Simulation summary

| formula | symmetry | case | functional | calculated band gap [eV] |
|---|---|---|---|---|
| chlorine (Cl) | Cmce | P = 3 GPa | r2SCAN | 2.93 |
| Pd₇Li₃ | C2/m | lattice fixed to that of Ni₇Li₃ | OFR2 | 0.00 |
| WMo₂SnSe₈ | P3m1 | lattice fixed to that of WMo₂VSe₈ | HSE06+D3(BJ) | 0.00 |
| ferric iodide (FeI₃) | C2/m | - | HSE06 | 1.41 |